Calculated properties

Compound; Symmetry; Method; Remark; Alloy formation enthalpy from the Pm parent compounds Zr4FeNiAs2 and Hf4FeNiAs2 [meV per atom]
ordered Hf0.5Zr3.5FeNiAs2; Cm; BEEF-vdW; doubtful: it includes the strain energy of another functional's geometry; -3.819